DFT results

When RuPd2Ni3Si3 (space group Amm2) (-1.5% biaxial strain in the (001) plane) is calculated with PBEsol, the d_max from Si to its first coordination shell is 2.623 Å and the strain along the (001) plane normal is 1.906 %.
We ran HSE06 on CuSbCl4 (space group P2/m) (on the lattice of CuSbBr4) and found that its calculated smallest direct gap is 1.187 eV.
We ran PBEsol on AlNi (space group C2/m) and found that its density of states within about 0.2 eV of the Fermi energy is 0.385 states/eV per atom and its average vF is 4.957 10⁵ m/s.
We ran PBEsol on Hf2ZrS6 (space group Immm) and found that its formation enthalpy is -1.32 eV/atom.